At the r²SCAN level, a Zn atom (bonded to 4 O; 3.75 Å from the defect) at an O vacancy holding one H (charge +1; as H on metal; the missing O was bonded to 2 Ga and 1 Zn; nearest metals Ga at 1.8 Å, Zn at 2.0 Å, Ga at 2.8 Å, In at 2.9 Å and In at 3.4 Å) in amorphous InGaZnO4 (remark: not checked against measurements; a learned potential made the glass; includes a lasting rearrangement of the glass; without the cell's charged background, about 0.2 eV higher per unit of positive charge; with the core hole its sign may differ) shows an initial-state zinc 1s core-electron binding energy minus its mean value in the film without defects of -0.10 eV and an initial-state Zn 1s core-level shift (CLS) from the same atom's binding energy in the pristine structure of -0.04 eV.